Computed values

According to r2SCAN, PdLa$_{2}$Sr [Cmcm, orthorhombic] has a V$_{zz}$ at the Sr nucleus of -3.63 ×10²¹ V/m², an EFG asymmetry (Sr) of 0.88, a modulus of the strontium nuclear quadrupole coupling e²Qq/h of 26.8 MHz, a Sr NQR frequency ν$_{NQR}$ (highest line) of 4.17 MHz, a V$_{zz}$ at the La nucleus of 6.30 ×10²¹ V/m² and an EFG asymmetry (La) of 0.68. According to r2SCAN, Ni$_{14}$CrGe [P4/mmm, tetragonal] has an unscreened plasma frequency of 3.63 eV, a root mean square (RMS) electron velocity on the Fermi surface of 2.29 ×10⁵ m/s, a resistivity–mean free path product (ρλ) of 11.2 ×10⁻¹⁶ Ω m², a minimum plasma energy ħω_p of 3.08 eV, a max. plasma freq. of 3.88 eV and a figure of merit ρλ along the optimal transport axis of 10.1 ×10⁻¹⁶ Ω m². At the r²SCAN+rVV10 level, NpNa$_{2}$SbTe$_{4}$ [P2/m, monoclinic] shows an atomic volume of 32.0 Å^3/atom. According to HSE06, BaLi$_{2}$GeS$_{4}$ [I-42m, tetragonal] has a calculated electronic band gap of 3.25 eV. Experiment gives it a band gap of 3.66 eV (tetragonal).